Simulation summary

Q: What does r2SCAN+rVV10 shifted to the HSE06 gap give for the barium niobium sulfide Ba11Nb6S28 (space group #1)?
A: The calculated onset above band gap is 0.38 eV, the onset of direct absorption at 10 per μm is 2.22 eV, the direct absorption at 589 nm is 7.2 per μm and the efficiency of an ideal solar cell 0.5 μm thick by direct absorption is 24.1 %.

Task: estimate the r2SCAN shifted to the HSE06 gap+SOC result for the bismuth indium sulfide Bi2In4S9 (space group #11).
Answer: calculated onset above band gap 0.09 eV, onset of direct absorption at 10 per μm 2.63 eV, direct absorption at 589 nm 0.00 per μm and efficiency of an ideal solar cell 0.5 μm thick by direct absorption 15.9 %

Q: What does r2SCAN+rVV10 shifted to the HSE06 gap give for Bi4GeTe7 (space group P-3m1)?
A: The calculated onset above band gap is 0.13 eV, the onset of direct absorption at 10 per μm is 1.39 eV, the direct absorption at 589 nm is 100 per μm and the efficiency of an ideal solar cell 0.5 μm thick by direct absorption is 27.7 %.

Q: What does r2SCAN shifted to the HSE06 gap give for Pu2N2F (space group #12)?
A: The calculated onset above band gap is 0.01 eV, the onset of direct absorption at 10 per μm is 0.50 eV, the direct absorption at 589 nm is 21 per μm and the efficiency of an ideal solar cell 0.5 μm thick by direct absorption is 12.8 %.

Task: estimate the r2SCAN+rVV10 shifted to the HSE06 gap result for TiS2Cl2 (space group C2/m).
Answer: calculated onset above band gap 0.09 eV, onset of direct absorption at 10 per μm 3.27 eV, direct absorption at 589 nm 1.5 per μm and efficiency of an ideal solar cell 0.5 μm thick by direct absorption 19.1 %

Task: estimate the r2SCAN shifted to the HSE06 gap result for the lithium silver zirconium fluoride Li2AgZrF8 (space group #82).
Answer: calculated onset above band gap 0.04 eV, onset of direct absorption at 10 per μm 2.72 eV, direct absorption at 589 nm 0.00 per μm and efficiency of an ideal solar cell 0.5 μm thick by direct absorption 6.6 %

Task: estimate the r2SCAN+rVV10 shifted to the HSE06 gap result for Sr2GeSe4 (space group Ama2).
Answer: calculated onset above band gap 0.66 eV, onset of direct absorption at 10 per μm 3.52 eV, direct absorption at 589 nm 0.00 per μm and efficiency of an ideal solar cell 0.5 μm thick by direct absorption 2.0 %

Q: What does r2SCAN shifted to the HSE06 gap+SOC give for the potassium bismuth tin bromide KBiSn2Br8 (space group #10)?
A: The calculated onset above band gap is 0.29 eV, the onset of direct absorption at 10 per μm is 2.16 eV, the direct absorption at 589 nm is 7.0 per μm and the efficiency of an ideal solar cell 0.5 μm thick by direct absorption is 19.4 %.